First-principles data

| Crystal | System | Method | Remark | Result |
|---|---|---|---|---|
| AlMe3 adsorbed on GaN(0001), with NH2 on three in four of the top Ga atoms and NH3 on the rest | coverage 0.95 per nm², intact | r2SCAN+rVV10 | the slab has an unscreened polarization field | shortest bond from adsorbate Al to surface N 2.09 Å; largest change in Al-C bond length on adsorption 0.034 Å |
| AlMe2(OiPr) adsorbed on AlN(0001), with NH2 on three in four of the top Al atoms and NH3 on the rest | coverage 1.00 per nm², intact | r2SCAN+rVV10 | the slab has an unscreened polarization field | shortest bond from adsorbate Al to surface N 2.00 Å; shortest hydrogen bond (N-H···O, from the surface's H to the acceptor) 1.87 Å; largest change in Al-O bond length on adsorption 0.065 Å; largest change in Al-C bond length on adsorption 0.043 Å |
| AlCl3 adsorbed on the clean TiN(100) surface | coverage 0.86 per nm², intact | rev-vdW-DF2 | - | shortest bond from adsorbate Al to surface N 1.87 Å |
| AlMe2(OiPr) adsorbed on amorphous Si3N4 with 4.3 NH2 and 4.3 NH per nm² | coverage 0.86 per nm², intact | r2SCAN+rVV10 | one small patch, and a learned potential made the glass; the surface is metastable, as it has a lower form | shortest bond from adsorbate Al to surface N 2.02 Å; shortest hydrogen bond (N-H···O, from the surface's H to the acceptor) 2.04 Å; largest change in Al-O bond length on adsorption 0.068 Å; largest change in Al-C bond length on adsorption 0.029 Å |
| AlMe2(OiPr) adsorbed on a free monolayer of h-BN | coverage 0.74 per nm², intact | r2SCAN+rVV10 | - | shortest bond from adsorbate Al to surface N 2.09 Å; shortest bond from adsorbate O to surface B 1.64 Å; largest change in Al-O bond length on adsorption 0.101 Å; largest change in C-O bond length on adsorption 0.021 Å; largest change in Al-C bond length on adsorption 0.016 Å |
| AlCl3 adsorbed on Si(100)-(2×1), with one NH2 and one H on each dimer, and every NH2 on the same side of the row | coverage 0.85 per nm², intact | r2SCAN+rVV10 | - | shortest bond from adsorbate Al to surface N 1.95 Å; shortest hydrogen bond (N-H···Cl, from the surface's H to the acceptor) 2.47 Å; largest change in Al-Cl bond length on adsorption 0.067 Å |
| AlMe3 adsorbed on θ-TaN(0001), with a full layer of NH in the places of the next N | coverage 1.12 per nm², intact | vdW-DF2 | an idealized termination | shortest bond from adsorbate Al to surface N 2.17 Å |